Simulation summary

The reaction HfCl4 → HfCl3* + Cl* at a full inhibitor layer of butanethiol (bound by BuSH → C4H9S* + ½ H2; 5.6 per nm²), less one molecule per cell, on clean (110) facet of Cu (1.08 nm² cell, gas at 10 Pa) was studied in transition-state theory on r2SCAN+rVV10 (remark: not checked against measurements; from a constrained structure, not a true saddle; the inhibitors move aside, over an unknown barrier; the top may be a constrained point on the way into the layer; with estimated vibrations), where its log₁₀ of the net reaction rate per surface site (s⁻¹) at 150 °C, side reactions ignored equals -7.0, its log₁₀ of the net reaction rate per surface site (s⁻¹) at 250 °C, side reactions ignored equals -5.7 and its log₁₀ of the net reaction rate per surface site (s⁻¹) at 350 °C, side reactions ignored equals -4.7.
Tetrakis(ethylmethylamido)hafnium adsorbed on amorphous SiO2 with 4.1 Si-CH3 per nm² (1.45 nm² cell, gas at 10 Pa) was studied in transition-state theory on ωB97M-V//r2SCAN+rVV10 (remark: not checked against measurements; one patch of a glass that a learned potential made; the slab may have a lower form), where its log10(equilibrium coverage) of the molecularly adsorbed species at 250 °C, as a fraction of sites and with reactions neglected equals -6.8.
Within transition-state theory on HSE06-D3(BJ)//r2SCAN+rVV10, the reaction Cl* + Hf(MeCp)2Me(OMe) → OMe* + Hf(MeCp)2MeCl (Hf(MeCp)2Me(OMe) = methoxo(methyl)bis(methylcyclopentadienyl)hafnium) on HfO2(-111) (monoclinic, chlorinated, terminal Cl 2.3/nm², bridging Cl 6.9/nm²) (1.31 nm² cell, gas at 10 Pa) (remark: r2SCAN+rVV10 missed its lab check on sticking probabilities; includes the strain of a crowded layer; with estimated vibrations) is found to have a log10[k(250 °C)/s⁻¹] for the adsorbed precursor state reacting of -9.0.
Within transition-state theory on r2SCAN+rVV10, the reaction aniline → NHPh* + H* (by N-H scission, on the surface's metal atoms) on bare cubic TaN(100), distorted (1.54 nm² cell, gas at 10 Pa) (remark: this method missed its lab check on sticking probabilities; a structure isn't fully relaxed; assumes that the H is carried off; the ideal slab's distortion is peculiar to this cell; with estimated vibrations) is found to have a log₁₀ of the net reaction rate per surface site (s⁻¹) at 150 °C, side reactions ignored of -3.3, a log₁₀ of the net reaction rate per surface site (s⁻¹) at 250 °C, side reactions ignored of 0.0, a log₁₀ of the net reaction rate per surface site (s⁻¹) at 350 °C, side reactions ignored of 2.3 and a log₁₀ of the net reaction rate per surface site (s⁻¹) at 450 °C, side reactions ignored of 3.8.
Within optB88-vdW//r2SCAN+rVV10, the reaction MoCl5 → MoCl5* (between the inhibitors) at a full inhibitor layer of pinacolborane (bound by HBpin → BC6H12O2* + ½ H2; 2.7 per nm²) on bare W(110) (1.48 nm² cell) (remark: not checked against measurements; the inhibitors move aside, over an unknown barrier) is found to have an E(adsorbed products) − E(separated reactants) of -3.10 eV.
The reaction Ru(dmbd)(CO)2* + H2 → RuH(CO)2(dmbd·H)* on wurtzite CoO(0001) with 5.7 bridging OH per nm² (a model of cobalt's native oxide), carrying the product of Ru(dmbd)(CO)3 → Ru(dmbd)(CO)2* + CO (1.40 nm² cell, gas at 10 Pa) was studied in transition-state theory on optB88-vdW//r2SCAN+rVV10 (remark: not checked against measurements; this method nearly closes the oxide's gap), where its log10[k(250 °C)/s⁻¹] for the adsorbed precursor state reacting equals -4.0.
RuO4 adsorbed on a full inhibitor layer of octylphosphonic acid (bound by OctPO3H2 → PC8H18O3* + ½ H2; 5.0 per nm²), less one molecule per cell, on bare TiN(100) (1.78 nm² cell, gas at 10 Pa) was studied in transition-state theory on r2SCAN+rVV10 (remark: not checked against measurements; its electronic state is in doubt; with estimated vibrations), where its log10(equilibrium coverage) of the molecularly adsorbed species at 250 °C, as a fraction of sites and with reactions neglected equals 0.0.
Within rev-vdW-DF2//r2SCAN+rVV10, the reaction [C4H9S]* + TiI4 → I* + [C4H9S]TiI3 at a full inhibitor layer of butanethiol (bound by BuSH → C4H9S* + ½ H2; 5.7 per nm²), less one molecule per cell, on clean (0001) facet of Ru (1.57 nm² cell) (remark: not checked against measurements; from a constrained structure, not a true saddle; the products lie above the transition state; the top may be a constrained point on the way into the layer) is found to have a transition-state energy relative to the separated reactants of 0.25 eV.
Bis(ethylcyclopentadienyl)ruthenium adsorbed on a full inhibitor layer of bis(dimethylamino)dimethylsilane (bound by SiMe2(NMe2)2 → SiC6H17N2* + ½ H2; 0.7 per nm²) on clean (0001) facet of Co (1.47 nm² cell) was studied in transition-state theory on rev-vdW-DF2//r2SCAN+rVV10 (remark: not checked against measurements; with estimated vibrations), where its Arrhenius parameter E_a of molecular desorption at 250 °C equals 0.79 eV, its log10 k_des (k_des in s⁻¹) for desorption of the intact molecule at 150 °C equals 8.8, its log10 k_des (k_des in s⁻¹) for desorption of the intact molecule at 250 °C equals 10.6 and its log10 k_des (k_des in s⁻¹) for desorption of the intact molecule at 350 °C equals 11.8.
Within r2SCAN+rVV10, the reaction Ru(dmbd)(CO)3 → C9H9O3Ru* + H* (by C-H scission; Ru(dmbd)(CO)3 = tricarbonyl(2,3-dimethylbutadiene)ruthenium) on bare WC(0001), ending in W (0.88 nm² cell) (remark: this method missed its lab check on barriers; a lower path may exist; crowded by its periodic images) is found to have an activation barrier from the adsorbed state of 0.89 eV and a transition-state energy relative to the separated reactants of -4.73 eV.
Within transition-state theory on r2SCAN+rVV10, the reaction [C6H5FN]* + MoCl5 → Cl* + [C6H5FN]MoCl4 at a full inhibitor layer of FC6H4NH2 (bound by FC6H4NH2 + OH* → C6H5NF* + H2O; 3.6 per nm²), less one molecule per cell, on a-Al2O3 slab with 7.2 surface OH per nm² (1.11 nm² cell, gas at 10 Pa) (remark: not checked against measurements; from a constrained structure, not a true saddle; one patch of a glass that a learned potential made; the products lie above the transition state; the separated products may be too high; the slab has a lower form; with estimated vibrations) is found to have a log₁₀ of the net reaction rate per surface site (s⁻¹) at 250 °C, side reactions ignored of 2.2, a log₁₀ of the net reaction rate per surface site (s⁻¹) at 400 °C, side reactions ignored of 1.4 and a log₁₀ of the net reaction rate per surface site (s⁻¹) at 550 °C, side reactions ignored of 0.8.
Within r2SCAN+rVV10, the reaction Ru(cymene)(chd) → Ru(chd)* + cymene* (Ru(cymene)(chd) = (1,3-cyclohexadiene)(p-cymene)ruthenium) on clean (110) facet of Mo (1.12 nm² cell) (remark: this method missed its lab check on barriers; a higher saddle may lie on the way; crowded by its periodic images; the adsorbed molecule has a nearly broken bond) is found to have an activation barrier from the adsorbed state of 2.71 eV.
Within r2SCAN+rVV10, the reaction O-H* + HfCl4 → O-HfCl3* + HCl at a full inhibitor layer of (dimethylamino)trimethylsilane (bound by SiMe3(NMe2) + H* → SiC3H9* + C2H7N; 2.8 per nm²), less one molecule per cell, on OH-terminated wurtzite ZnO(0001) with a bridging hydroxyl density of 5.6 nm⁻² (1.44 nm² cell) (remark: not checked against measurements; from a constrained structure, not a true saddle; the polar slab has an unscreened field; the products lie above the transition state) is found to have a transition-state energy relative to the separated reactants of -2.75 eV and a ΔE‡ shift of the TS level by the inhibitor (inhibited − uninhibited, best site on each) of 0.12 eV.
Within transition-state theory on ωB97M-V//r2SCAN+rVV10, the reaction [C2H4S2]H* + Hf(NMe2)4 → [C2H4S2]Hf(NMe2)3* + HNMe2 (Hf(NMe2)4 = tetrakis(dimethylamido)hafnium) at a full inhibitor layer of 1,2-ethanedithiol (bound by ethanedithiol + NH2* → C2H5S2* + NH3; 3.4 per nm²) on amorphous Si3N4 with 4.3 NH2 and 4.3 NH per nm² (1.16 nm² cell, gas at 10 Pa) (remark: not checked against measurements; its edge-sharing tetrahedra may be unusually reactive; one patch of a glass that a learned potential made; the reference layer relaxed to a lower form; the slab has a lower form; with estimated vibrations) is found to have an Arrhenius activation energy of the gaseous product's desorption step, 250 °C of 0.68 eV and a log10 k_des (k_des in s⁻¹) for the gaseous product at 250 °C of 12.3.
Within r2SCAN+rVV10, H2 adsorbed on Cu2O(100) with 5.6 bridging OH per nm² (a model of copper's native oxide), carrying the product of O-H* + Ru(acac)2(CO)2 → O-Ru(acac)(CO)2* + Hacac (1.43 nm² cell) (remark: not checked against measurements; the precursor's own reaction is doubtful; the reference surface relaxed to a lower form) is found to have a molecular adsorption energy (negative if bound) of -0.43 eV.
Within transition-state theory on optB88-vdW//r2SCAN+rVV10 (no better than guessing on published processes), the initial uptake of bis(cyclopentadienyl)ruthenium with no inhibitor on Mo(110) with one O per two surface atoms in threefold hollows (2×1) versus amorphous SiO2 carrying 4.1 OH per square nanometre (precursor at 10 Pa) (remark: r2SCAN+rVV10 missed its lab check on sticking probabilities; first steps on ideal surfaces, not a film's selectivity; one patch of a glass that a learned potential made; the limits are for a further step that takes 1 s or no time; the slab has a lower form; this approach missed its lab check on selectivity; uptake on O-covered Mo may be too high) is found to have a lower bound of log₁₀(r_A/r_B) with A = O-covered Mo and B = SiO2 at 150 °C of 10.5, a lower bound of log₁₀(r_A/r_B) with A = O-covered Mo and B = SiO2 at 250 °C of 7.7, a lower bound of log₁₀(r_A/r_B) with A = O-covered Mo and B = SiO2 at 350 °C of 5.8, an upper bound on log10[r(O/Mo)/r(SiO2)] at 150 °C of 12.2, an upper bound on log10[r(O/Mo)/r(SiO2)] at 250 °C of 9.0 and an upper bound on log10[r(O/Mo)/r(SiO2)] at 350 °C of 6.9.
Within optB88-vdW//r2SCAN+rVV10, tricarbonyl(trimethylenemethane)ruthenium adsorbed on clean (110) facet of Ta (1.23 nm² cell) (remark: not checked against measurements; the adsorbed molecule has a nearly broken bond) is found to have a molecular adsorption energy (negative if bound) of -6.72 eV.
Within transition-state theory on optB88-vdW//r2SCAN+rVV10, the reaction O-H* + MoO2Cl2 → O-MoO2Cl* + HCl at a full inhibitor layer of (dimethylamino)trimethylsilane (bound by SiMe3(NMe2) + H* → SiC3H9* + C2H7N; 2.3 per nm²) on hydroxylated rutile-type SnO2(110) with 4.7 μ1-OH and 4.7 μ2-OH per nm² (1.29 nm² cell, gas at 10 Pa) (remark: not checked against measurements; from a constrained structure, not a true saddle; sensitive to the slab's thickness; the products lie above the transition state; with estimated vibrations) is found to have a log₁₀ of the net reaction rate per surface site (s⁻¹) at 250 °C, side reactions ignored of -6.4, a log₁₀ of the net reaction rate per surface site (s⁻¹) at 400 °C, side reactions ignored of -4.4 and a log₁₀ of the net reaction rate per surface site (s⁻¹) at 550 °C, side reactions ignored of -3.2.
The initial uptake of tricarbonyl(2,3-dimethylbutadiene)ruthenium with no inhibitor on TiN(111), with a full layer of F in the places of the next N versus methylated amorphous SiO2 (a model of SiOCH), with 2.8 Si-CH3 and 1.4 OH per nm² (precursor at 10 Pa) was studied in transition-state theory on optB88-vdW//r2SCAN+rVV10 (no better than guessing on published processes) (remark: r2SCAN+rVV10 missed its lab check on sticking probabilities; first steps on ideal surfaces, not a film's selectivity; one patch of a glass that a learned potential made; the slab may have a lower form; this approach missed its lab check on selectivity; uptake on F-covered TiN may be too high; uptake on SiOCH may be too low), where its log10 of the uptake rate on F-covered TiN over that on SiOCH (150 °C) equals -5.5.
Within transition-state theory on HSE06-D3(BJ)//r2SCAN+rVV10, the reaction N-H* + MoO2Cl2 → N-MoO2Cl* + HCl at a full inhibitor layer of butanethiol (bound by BuSH + NH2* → C4H9S* + NH3; 3.4 per nm²), less one molecule per cell, on Si(100)(2×1) saturated with one NH2/H pair per dimer (all NH2 on one side of the row) (1.18 nm² cell, gas at 10 Pa) (remark: not checked against measurements; an unconfirmed saddle; with estimated vibrations) is found to have a log₁₀ of the net reaction rate per surface site (s⁻¹) at 250 °C, side reactions ignored of -0.6, a log₁₀ of the net reaction rate per surface site (s⁻¹) at 400 °C, side reactions ignored of -0.3 and a log₁₀ of the net reaction rate per surface site (s⁻¹) at 550 °C, side reactions ignored of -0.4.
MoCl5 adsorbed on a full inhibitor layer of aniline (bound by aniline + OH* → C6H6N* + H2O; 3.8 per nm²) on disordered RuO2 layer on Ru(0001), with 3.8 OH per nm² (a model of ruthenium's native oxide) (1.57 nm² cell) was studied in transition-state theory on r2SCAN+rVV10 (remark: not checked against measurements; one patch of a glass that a learned potential made; the adsorbed precursor is ionized, so this holds only at about one per cell; with estimated vibrations), where its Arrhenius parameter E_a of molecular desorption at 400 °C equals 0.98 eV, its log10(ν_des / s⁻¹) for desorption of the intact molecule at 400 °C equals 16.8, its log10 k_des (k_des in s⁻¹) for desorption of the intact molecule at 250 °C equals 7.4, its log10 k_des (k_des in s⁻¹) for desorption of the intact molecule at 400 °C equals 9.5 and its log10 k_des (k_des in s⁻¹) for desorption of the intact molecule at 550 °C equals 10.8.